{"compound": "GaLiK₂F₆", "space_group": "P4/mmm, #123", "method": "DFT-r2SCAN", "remark": "without LO-TO splitting", "ω_max(Γ) [cm⁻¹]": 546}
{"compound": "ReTa₂B₂", "space_group": "P4/mbm, #127", "method": "isotropic Eliashberg theory in PBEsol", "superconducting critical temperature Tc from the isotropic Eliashberg equations [K]": 0.7}
{"compound": "AsPSe₃", "space_group": "P3, #143", "system": "gap: HSE06, wavelength: 589, thickness: 50", "method": "r2SCAN with independent particles and HSE06's gap", "spread in the absorption edge across light polarizations [eV]": 0.01, "optical absorption coefficient α at 589 nm [per μm]": 23.35, "maximum theoretical power conversion efficiency (PCE) of a solar absorber layer 50 nm thick [%]": 23.5, "ion-clamped dielectric constant within the independent-particle approximation (IPA)": 14.30}
{"compound": "CaTlI₃", "space_group": "Cmcm, #63", "method": "r2SCAN+rVV10", "calculated band gap [eV]": 3.6}
{"compound": "CuLi₈N₃", "space_group": "P6/mmm, #191", "method": "r2SCAN+rVV10", "electron effective mass for density of states calculations [m_e]": 0.72, "electron effective mass in the lightest direction [m_e]": 0.23, "m*e along the heaviest axis [m_e]": 0.34, "vertical energy gap from the conduction band edge to the next band up [eV]": 1.68, "hole DOS mass [m_e]": 2.46, "smallest principal effective mass of holes [m_e]": 0.52}
{"compound": "Sc₂YS₃", "space_group": "P6₃/mmc, #194", "method": "a learned potential, which relaxed it where DFT didn't", "MLIP-optimized volume [Å^3/atom]": 18.46, "formation energy E_f from a purely MLIP-based relaxation [eV/atom]": -2.135, "energy above hull (E_hull) from relaxation with only a machine learning interatomic potential [meV per atom]": 25}
{"compound": "LiSrP", "space_group": "Pnma", "method": "DFT-PBEsol", "calculated min. direct gap [eV]": 1.11}
{"compound": "BiTlHf₆", "space_group": "Fm3̄m, #225", "method": "DFT-r2SCAN", "enthalpy of formation [eV/atom]": 0.0}
{"compound": "MoReBe4", "space_group": "F-43m", "method": "DFT-r2SCAN", "atomic volume [Å^3/atom]": 10}
{"compound": "Sn₈Cu₅Mg₅Sc₃", "space_group": "R3m, #160", "method": "r2SCAN, for the best-conducting or the mean polarisation", "remark": "above a zero of ε1 at 1.61 eV that is too damped to count", "lowest plasmon energy for the electric field along the most conductive direction or averaged over directions [eV]": 13.59}
{"compound": "Hf₃B₂N₂", "space_group": "P6̄m2, #187", "method": "DFT-r2SCAN", "magnetic moment [Bohr magnetons per atom]": 0.0}
{"compound": "BaCaCu2P2", "space_group": "P-3m1", "method": "DFT-r2SCAN", "degree of current spin polarization (negative when minority-spin dominated) [%]": 0.0}